With r²SCAN, we obtain for Cl substituted on the Ni sublattice at the Si-terminated NiSi2(111) ‖ Si-terminated 3C-SiC(111) coincidence interface (solute coverage 1 atom per 1.13 nm², 9:13 coincidence cell, 13.9° rotation, SiC strained 2.9% and 2.9%) (remark: not checked against measurements; an idealized interface, with no sites tried inside the SiC; the conductor would break within itself first) a fracture-surface segregation energy of a substitutional solute relative to bulk NiSi2, solute on the NiSi2 side (negative if bound) of -5.58 eV.